Calculated properties

- CoSnWO6 (P-1, No. 2): r²SCAN+U+rVV10 largest atomic moment 2.61 μB, magnetisation 0.00 T, lead of parallel spins over the best other order -5 meV per magnetic atom
- Li2Y2FeS5 (Cm, No. 8): r2SCAN (remark: the magnetic order is undecided) largest atomic moment 3.22 μB, magnetisation 0.00 T
- NiSc2S4 (Imma, No. 74): r2SCAN calculated least direct gap 0.38 eV
- MgTi2CN2 (P-3m1), (01-14) surface: r2SCAN work function 3.9 eV
- FeRu3 (P63/mmc): r2SCAN shear modulus 146 GPa, Young's modulus 370 GPa
- BaInAlSi (Cmcm, No. 63): r2SCAN density 4.84 g/cm³, energy above competing phases 117 meV/atom, cohesive energy 3.53 eV/atom, states at Fermi level 0.27 per eV per atom
- Mg5SiP2 (C2/m, No. 12): r²SCAN+rVV10 density 2.04 g/cm³, energy above competing phases 42 meV/atom, cohesive energy 3.16 eV/atom
- CsBaSi2NH6F22 (P1, No. 1), start: r²SCAN: G0W0@r²SCAN least direct gap by G0W0 from r2SCAN 10.80 eV, excess of the least direct gap over the band gap by G0W0 from r2SCAN 0.00 eV